Crystal; Case; Functional; Result
gaseous Pt(acac)⁻; triplet, anion of: (acetylacetonato)platinum; ωB97X-D3(BJ); "Pt–O distance (center to ligand) 2.211 Å; ∠O–Pt–O 87 deg"
gaseous Pt(tfac)2; tfac: trifluoroacetylacetonato; PBE0-D3(BJ); "d_Pt-O (central atom-ligand bond) 1.974 Å; intrinsic atomic orbital (IAO) charge of the central Pt atom 0.86 e; QTAIM charge on the central Pt 1.03 e"